Simulation summary

RPBE//r²SCAN+rVV10 run on Ge(111), with one H on each top Ge atom, etch step (*Ge)GeF3 + F2(g) → *GeF + GeF4(g) (F2 breaking the last Ge-Ge back bond; once the site has reacted with 2 HF), 1.25 nm² cell (remark: not checked against measurements; may include the relief of strain in an etched pit) finished: reaction energy (from the separated reactants to the separated products) = -5.72 eV
rev-vdW-DF2 run on reaction Zr(cyclo[C(CH2)CHCHCHCH])(CH3O)(MeCp)(CH3)* → Zr(CH3O)(MeCp)(CH3)* + cyclo[C(CH2)CHCHCHCH]* on Al-terminated D023-ZrAl3(110) (remark: this method puts whole depositions too far uphill) finished: reaction energy (each species adsorbed separately) = -0.41 eV
rev-vdW-DF2 run on the reaction Hf(CH3O)(MeCp)2(CH3)(NH)* → Hf(CH3O)(MeCp)2(CH3)* + NH* on Hf/N-terminated HfN(100) (remark: this method puts whole depositions too far uphill) finished: reaction energy (each species adsorbed separately) = 0.26 eV
optB88-vdW//rev-vdW-DF2 run on reaction Ir(hfac)(CO)2* + O* → Ir(hfac)(CO)* + CO2* on Ir(100), hfac: hexafluoroacetylacetonate (remark: this method puts whole depositions too far uphill; a bond is so stretched that an adsorbate may be little more than its pieces) finished: reaction energy (each species adsorbed separately) = 0.17 eV